First-principles data

DFT (r2SCAN) gives the (111̄) face of Fe₂GeAs (space group P2₁/c) a surface energy γ of 1.21 J m⁻².
DFT (r2SCAN) predicts that the (100) face of NaSiSe₂ (space group P2/c) has a surface energy γ of 0.20 J m⁻².
DFT (r2SCAN) predicts that the (02-21) surface of Ti3Mo2Ru2 (space group R-3m) has a surface energy γ of 3.01 J m⁻².
DFT (r2SCAN) predicts that the (001) face of LuTi₈O₆ (space group P2/m) has a surface energy γ of 1.54 J m⁻².
DFT (r2SCAN) predicts that the (001) face of YMg₇ (space group Cmcm) has a surface energy γ of 0.73 J m⁻².
DFT (r2SCAN) gives the (001) face of Sc₃Mn₁₈Sn₁₉ (space group C2/m) a surface energy γ of 0.38 J m⁻².
r2SCAN+rVV10 gives the (201) surface of TlInCl2 (space group P4mm) a surface energy γ of 0.29 J m⁻².
DFT (r2SCAN) gives the (0001) face of Zn₂Mo₃O₈ (space group P6₃mc) (remark: may be polar) a surface energy γ of 1.02 J m⁻².